{"compound": "gaseous AlOF2", "system": "name: difluorooxoaluminium", "method": "binary-encounter-Bethe (BEB) theory on G0W0 levels//ωB97X-D3(BJ)", "remark": "not checked against measurements", "total ionisation cross section σ_ion for 15 eV electrons [Å²]": 0.0798, "total ionisation cross section σ_ion for 20 eV electrons [Å²]": 1.01, "total ionisation cross section σ_ion for 30 eV electrons [Å²]": 2.87, "total ionisation cross section σ_ion for 50 eV electrons [Å²]": 4.84, "total ionisation cross section σ_ion for 70 eV electrons [Å²]": 5.62, "total ionisation cross section σ_ion for 100 eV electrons [Å²]": 5.93}
{"compound": "gaseous VOF3", "system": "name: trifluorooxovanadium", "method": "binary-encounter-Bethe (BEB) theory on G0W0 levels//ωB97X-D3(BJ)", "remark": "not checked against measurements", "total ionisation cross section σ_ion for 15 eV electrons [Å²]": 0.0460, "total ionisation cross section σ_ion for 20 eV electrons [Å²]": 1.16, "total ionisation cross section σ_ion for 30 eV electrons [Å²]": 3.54, "total ionisation cross section σ_ion for 50 eV electrons [Å²]": 6.14, "total ionisation cross section σ_ion for 70 eV electrons [Å²]": 7.29, "total ionisation cross section σ_ion for 100 eV electrons [Å²]": 7.88}
{"compound": "gaseous CH2F2", "system": "name: difluoromethane", "method": "binary-encounter-Bethe (BEB) theory on G0W0 levels//ωB97X-D3(BJ)", "remark": "not checked against measurements", "total ionisation cross section σ_ion for 15 eV electrons [Å²]": 0.0584, "total ionisation cross section σ_ion for 20 eV electrons [Å²]": 0.637, "total ionisation cross section σ_ion for 30 eV electrons [Å²]": 2.13, "total ionisation cross section σ_ion for 50 eV electrons [Å²]": 3.79, "total ionisation cross section σ_ion for 70 eV electrons [Å²]": 4.47, "total ionisation cross section σ_ion for 100 eV electrons [Å²]": 4.77}
{"compound": "gaseous Ge(OH)4", "system": "name: tetrahydroxygermane", "method": "binary-encounter-Bethe (BEB) theory on G0W0 levels//ωB97X-D3(BJ)", "remark": "not checked against measurements", "total ionisation cross section σ_ion for 15 eV electrons [Å²]": 0.717, "total ionisation cross section σ_ion for 20 eV electrons [Å²]": 2.71, "total ionisation cross section σ_ion for 30 eV electrons [Å²]": 6.04, "total ionisation cross section σ_ion for 50 eV electrons [Å²]": 9.31, "total ionisation cross section σ_ion for 70 eV electrons [Å²]": 10.4, "total ionisation cross section σ_ion for 100 eV electrons [Å²]": 10.6}
{"compound": "gaseous SnF4(NH3)", "system": "name: amminetetrafluorotin", "method": "binary-encounter-Bethe (BEB) theory on G0W0 levels//ωB97X-D3(BJ)", "remark": "not checked against measurements", "total ionisation cross section σ_ion for 15 eV electrons [Å²]": 0.124, "total ionisation cross section σ_ion for 20 eV electrons [Å²]": 1.82, "total ionisation cross section σ_ion for 30 eV electrons [Å²]": 5.18, "total ionisation cross section σ_ion for 50 eV electrons [Å²]": 8.72, "total ionisation cross section σ_ion for 70 eV electrons [Å²]": 10.1, "total ionisation cross section σ_ion for 100 eV electrons [Å²]": 10.6}